First-principles data

Crystal  Symmetry  Case  Method  Remark  Result  experiment
N on S's site in free-standing monolayer 2H-MoS2  -  -  r2SCAN+rVV10  such values missed their lab check  transition level ε(0/+1) measured from the VBM -0.10 eV; donor ionization energy (0/+1) 1.87 eV; CTL (+1/0) w.r.t. vacuum -6.26 eV; acceptor ionization energy (-1/0) 0.92 eV; transition level ε(-1/0) measured down from the CBM 0.84 eV; CTL (0/-1) w.r.t. vacuum -5.24 eV  -
Pt on W's site in free-standing monolayer 2H-WSe2  -  -  rev-vdW-DF2  such values missed their lab check  transition level ε(0/+1) measured from the VBM 0.20 eV; donor ionization energy (0/+1) 1.39 eV; CTL (+1/0) w.r.t. vacuum -5.11 eV; acceptor ionization energy (-1/0) 0.99 eV; transition level ε(-1/0) measured down from the CBM 0.61 eV; CTL (0/-1) w.r.t. vacuum -4.32 eV  -
AlN (aluminum nitride)  -  Zr atom occupying an Al lattice site (ZrAl)  HSE06  less sure for a partly filled d or f shell; the host's gap may be too narrow; this method missed its lab check  transition level ε(0/+1) measured from the VBM 4.57 eV; donor ionization energy (0/+1) 1.02 eV; acceptor ionization energy (-1/0) 5.21 eV; transition level ε(-1/0) measured down from the CBM 0.39 eV  -
monoclinic hafnium oxide  P21/c  interstitial Mo (Mo(i)), net spin moment: 1 μB for charge +5, 2 μB for charge +4  HSE06  the spin is unsure; an unsure charge correction  transition level ε(+4/+5) measured from the VBM 1.30 eV; transition level ε(+4/+5) measured down from the CBM 4.42 eV  -
In3AlAs4  P-43m  Zn on Al's site, an ordered alloy  HSE06 + a hydrogenic model with r2SCAN's band mass  spin-orbit coupling matters here, and is left out; not checked against measurements  acceptor ionization energy (-1/0) 0.04 eV; transition level ε(-1/0) measured down from the CBM 0.99 eV  -
cubic boron arsenide  -  Ni atom occupying a B lattice site (NiB)  r2SCAN with HSE06 band edges  less sure for a partly filled d or f shell; a charge may not be stable; this method missed its lab check  transition level ε(-2/-1) measured from the VBM 1.77 eV; transition level ε(-2/-1) measured down from the CBM 0.06 eV  -
zincblende SiGe  F-43m  Cu atom occupying a Si lattice site (CuSi), ordered phase of the alloy, minimum-energy defect configuration at each q  DD-r2SCAN  the spin is unsure; not checked against measurements  transition level ε(-2/-1) measured from the VBM 0.69 eV; dε(-1/-2)/dP, referenced to the VBM 9 meV/GPa; pressure coefficient of EC − ε(-1/-2) -25 meV/GPa  -
GaN (gallium nitride)  -  K atom occupying a Ga lattice site (KGa), net spin moment: 2 μB for charge 0, 1 μB for charge -1  DD-r2SCAN  the spin is unsure  acceptor ionization energy (-1/0) 1.47 eV; transition level ε(-1/0) measured down from the CBM 2.22 eV  -
C  Fd-3m  interstitial F  G0W0@r2SCAN + r2SCAN relaxation energies  a lower state may be missing; the host's gap may be too narrow; not converged with the cell's size; not checked against measurements  transition level ε(0/+1) measured from the VBM 3.85 eV  -
substitutional Ni on the Pt site in freestanding 1T-PtS2 monolayer  -  -  dielectric-dependent range-separated hybrid r2SCAN  a charge is only barely stable; such values missed their lab check  transition level ε(0/+1) measured from the VBM 0.07 eV; donor ionization energy (0/+1) 3.09 eV; CTL (+1/0) w.r.t. vacuum -7.19 eV  -
triclinic HfZrO4 (HZO)  P-1  interstitial Ti (Ti(i)), ordered alloy  HSE06  a lower state may be missing; less sure for a partly filled d or f shell; the host's gap may be too narrow; this method missed its lab check  transition level ε(+3/+4) measured from the VBM 2.36 eV; transition level ε(+3/+4) measured down from the CBM 3.09 eV; transition level ε(+2/+3) measured from the VBM 3.19 eV; transition level ε(+2/+3) measured down from the CBM 2.26 eV; transition level ε(+1/+2) measured from the VBM 4.08 eV; transition level ε(+1/+2) measured down from the CBM 1.36 eV  -
4H-silicon carbide  P63mc  P atom occupying a C lattice site (PC), Wyckoff 2a site, 4-fold coordinated by Si, mean neighbour distance 1.89 Å  HSE06  a less sure level; may be too deep; the host's gap may be too narrow; this method missed its lab check  transition level ε(0/+1) measured from the VBM 3.08 eV; donor ionization energy (0/+1) 0.05 eV  SiC (4H, P63mc): defect level below the conduction band 93 meV (for P, 300 K, donor, cubic site), defect level below the conduction band 53 meV, or 0.053 eV (for P, donor, dopant activation energy, ion-implanted)
h-BN  P63/mmc  P on B's site  DD-RSH-CAM  -  transition level ε(+1/+2) measured from the VBM 2.00 eV; transition level ε(+1/+2) measured down from the CBM 4.73 eV; transition level ε(0/+1) measured from the VBM 2.35 eV; donor ionization energy (0/+1) 4.38 eV  -
bixbyite In2O3  Ia-3  interstitial K  r2SCAN with HSE06 band edges + a hydrogenic model with r2SCAN's band mass  a lower state may be missing; the host's gap may be too narrow  transition level ε(0/+1) measured from the VBM 2.58 eV; donor ionization energy (0/+1) 0.03 eV  -
Si (silicon)  -  interstitial vanadium, ground-state structure at each charge state q  HSE06  the spin is unsure  transition level ε(+1/+2) measured from the VBM 0.43 eV; dε(+2/+1)/dP, referenced to the VBM -8 meV/GPa; pressure coefficient of EC − ε(+2/+1) -10 meV/GPa  -
hexagonal lanthanum oxide  P-3m1  Cr atom occupying a La lattice site (CrLa), ground-state structure at each charge state q  DD-r2SCAN  not checked against measurements  transition level ε(0/+1) measured from the VBM 3.07 eV; dε(+1/0)/dP, referenced to the VBM -16 meV/GPa; pressure coefficient of EC − ε(+1/0) 19 meV/GPa  -
rhombohedral Pb2ZrTiO6 (PZT 50/50)  R3m  N atom occupying an O lattice site (NO), at the 9b position, nearest neighbors 1 Zr, 1 Ti and 1 Pb, mean distance 2.19 Å  r2SCAN with HSE06 band edges  an unsure finite-size correction; the host's gap is unsure; this method missed its lab check  transition level ε(+4/+5) measured from the VBM 1.03 eV; transition level ε(+4/+5) measured down from the CBM 2.84 eV  -
α-alumina  R-3c  O interstitial (O(i)), net spin moment: 1 μB for charge +1, 0 μB for charge 0  DD-r2SCAN  -  transition level ε(0/+1) measured from the VBM 2.22 eV; donor ionization energy (0/+1) 7.93 eV  -
ferroelectric LiTaO3  R3c  interstitial N  G0W0@r2SCAN + r2SCAN relaxation energies  a lower state may be missing; the host's gap is unsure; not converged with the cell's size; not checked against measurements  transition level ε(+2/+3) measured from the VBM 2.16 eV; acceptor ionization energy (-1/0) 3.43 eV  -
GeSi3  P-4m2  Sc on Ge's site, an ordered alloy  DD-RSH-CAM  less sure for a partly filled d or f shell; a charge may not be stable; this method missed its lab check  transition level ε(0/+1) measured from the VBM 0.19 eV; donor ionization energy (0/+1) 0.71 eV; acceptor ionization energy (-1/0) 0.27 eV; transition level ε(-1/0) measured down from the CBM 0.62 eV  -
monoclinic GaAl7N8  Cm  H atom occupying a N lattice site (HN), at the 4b lattice site of an ordered alloy, surrounded by 3 aluminum and 1 gallium atoms averaging 1.90 Å from the site  G0W0@r2SCAN + r2SCAN relaxation energies  the host's gap may be too narrow; not converged with the cell's size; not checked against measurements  transition level ε(0/+2) measured from the VBM 3.22 eV; acceptor ionization energy (-1/0) 4.91 eV  -
monoclinic gallium oxide  -  interstitial Au (Au(i))  r2SCAN with HSE06 band edges  a lower state may be missing; spin-orbit coupling matters here, and is left out; less sure for a partly filled d or f shell; an unsure finite-size correction; the host's gap may be too narrow  transition level ε(+1/+3) measured from the VBM 1.18 eV; transition level ε(+1/+3) measured down from the CBM 3.02 eV  -
Si on S's site in free-standing monolayer 2H-WS2  -  -  r2SCAN+rVV10  such values missed their lab check  transition level ε(0/+1) measured from the VBM -0.24 eV; donor ionization energy (0/+1) 2.21 eV; CTL (+1/0) w.r.t. vacuum -6.19 eV; acceptor ionization energy (-1/0) 0.74 eV; transition level ε(-1/0) measured down from the CBM 1.23 eV; CTL (0/-1) w.r.t. vacuum -5.21 eV  -
wurtzite InN  P63mc  vanadium (V, which isn't a vacancy) on In's site  r2SCAN with HSE06 band edges + a hydrogenic model with r2SCAN's band mass  an unsure finite-size correction; less sure for a partly filled d or f shell; this method missed its lab check  transition level ε(+1/+2) measured from the VBM 0.66 eV; transition level ε(+1/+2) measured down from the CBM 0.02 eV; transition level ε(0/+1) measured from the VBM 0.67 eV; donor ionization energy (0/+1) 0.01 eV  -
α-quartz SiO2  P3221  Pb on Si's site, in its lowest form at each charge  r2SCAN  not checked against measurements  acceptor ionization energy (-1/0) 3.70 eV; dε(0/-1)/dP, referenced to the VBM 80 meV/GPa; pressure coefficient of EC − ε(0/-1) 13 meV/GPa  -
tetragonal barium titanate  -  As atom occupying a Ti lattice site (AsTi)  HSE06  the perfect host is probably unstable at 0 K; the host's gap is unsure; this method missed its lab check  transition level ε(-1/+1) measured from the VBM 2.45 eV; transition level ε(-1/+1) measured down from the CBM 0.92 eV  -
interstitial oxygen in amorphous indium gallium zinc oxide (In:Ga:Zn = 2:1:2)  -  at a site where it rests at charge 0 as a peroxide ion, with O bonded to Ga at 1.88 Å, Zn at 2.01 Å, and O bonded to In at 2.12 Å, Zn at 2.16 Å, In at 2.50 Å  r2SCAN  a learned potential made the glass; not checked against measurements, and a related check on crystals missed; one site in one model  transition level ε(-2/0) measured from the VBM 0.56 eV  -
tetragonal lead titanate  -  Cr atom occupying a Ti lattice site (CrTi)  r2SCAN with HSE06 band edges  less sure for a partly filled d or f shell; a charge may not be stable; the host's gap is unsure; this method missed its lab check  transition level ε(+1/+2) measured from the VBM 0.23 eV; transition level ε(+1/+2) measured down from the CBM 2.83 eV  -
Ba atom inserted into amorphous SiO2  -  most stable site in each amorphous cell, cell-averaged  HSE06 on r2SCAN geometries  not checked against measurements; a learned potential made the glass; a charge between them is left out, as it didn't stay on the guest  transition level ε(0/+2) measured from the VBM 5.08 eV  -
β-Si3N4  P63/m  Ge on Si's site, in its lowest form at each charge  DD-r2SCAN  not checked against measurements  transition level ε(-2/0) measured from the VBM 5.38 eV; dε(0/-2)/dP, referenced to the VBM 7 meV/GPa; pressure coefficient of EC − ε(0/-2) 7 meV/GPa  -
cubic scandium oxide  Ia-3  interstitial P (P(i))  DD-RSH-CAM  a lower state may be missing; the guest may have taken a host atom's site; the host's gap may be too wide; this method missed its lab check  transition level ε(-3/-1) measured from the VBM 5.51 eV; transition level ε(-3/-1) measured down from the CBM 1.76 eV  -
InGaZnO4  P2/m  W on In's site, with its cations ordered, on the In site with 6 O neighbours at a mean 2.19 Å, net spin 1 μB at charge +2 and 2 μB at charge +1  HSE06  -  transition level ε(+1/+2) measured from the VBM 2.62 eV; transition level ε(+1/+2) measured down from the CBM 0.40 eV  -